Computed values

OH-terminated α-cristobalite SiO2(101) with 4.9 single Si-OH groups per nm², loss peak (mostly the O-H stretch of OH bonded to In) in the infrared difference spectrum (after less before, reacting groups only, field normal to the surface, 20 cm-1 line width) of the step In-O-H* + HfCl4 → In-O-HfCl3* + HCl (earlier: InMe3 binds at O-H and loses Me as CH4, then H2O replaces the grafted group's Me with OH, releasing CH4 (twice)), 1.6 nm² cell by r²SCAN+rVV10 (remark: such values missed their lab check in r2SCAN+rVV10; the product may have lower forms) → ν̃_harm 3802 cm-1
clean (110) surface of molybdenum, band of the rock of CH3 bonded to N (mixed with the antisymmetric N-C stretch of CH3 bonded to N; the 4th highest in wavenumber of 4 such; one mode per cell) at the reacting site before the step NMe2* → MeN=CH2* + H* (earlier: NMe2 is adsorbed alone), 1.1 nm² cell by rev-vdW-DF2 (remark: such values missed their lab check in r2SCAN+rVV10) → ν̃_harm 994 cm-1
otherwise H-covered Si(110), band of the P-H stretch of PH2 bonded to Ge (2 modes per cell) at the reacting site after the step PH3(g) → PH2* + H* (at two bonded surface atoms (bare Ge and bare Ge)), 1.3 nm² cell by r²SCAN+rVV10 (remark: the product may have lower forms) → ω_harm (intensity-weighted mean) 2382 cm-1, Morse-corrected vibrational frequency 2291 cm-1, harmonic frequency with H replaced by D 1709 cm-1
hydroxylated monoclinic HfO2(-111) with terminal and bridging OH densities of 2.3 and 2.3 nm⁻² respectively, band of the O-H stretch of OH bonded to Hf (one mode per cell) at the reacting site before the step O-H* + TiCl4 → O-TiCl3* + HCl, 1.3 nm² cell by DFT (PBEsol) (remark: such values missed their lab check in r2SCAN+rVV10) → ν̃_harm 3704 cm-1